First-principles data

crystal	space group	case	method	E_form [eV]
Sn3GeO8	#25	neutral O vacancy defect (site 8 of 8), 24-atom supercell, referenced to the pure elements	PBE	3.6
W2Mo2S5Se3	#156	neutral Mo vacancy defect (site 1 of 2), 36-atom supercell, referenced to the pure elements	PBE+D3(BJ)	6.8
InAs (indium arsenide)	-	neutral In vacancy defect, 32-atom supercell, As-rich conditions	PET-OMat-S (machine-learned potential)	2.7
InGa2AlO6	#146	neutral Al vacancy defect, 40-atom supercell, referenced to the pure elements	LDA	12.8